First-principles data

crystal	system	method	shortest bond from adsorbate C to surface Pt [Å]	largest change in C-O bond length on adsorption [Å]
CO adsorbate on the clean (111) surface of platinum	0.94 intact molecules per nm²	r2SCAN+rVV10	2.09	0.054